| Crystal | Space group | System | Theory | Remark | Result |
|---|---|---|---|---|---|
| Cd3MnAs2I2 | P3m1 | uniaxial strain ∥ [1-100]: +1% | GGA-PBE | doubtful | DOS within ~0.2 eV of E_F 0.072 states/eV per atom; DOS spin polarization near E_F -36.23 % |
| Rb3Au3Sb2 | R-3m | - | GGA-PBE | doubtful | effective mass of electrons 0.38 mₑ |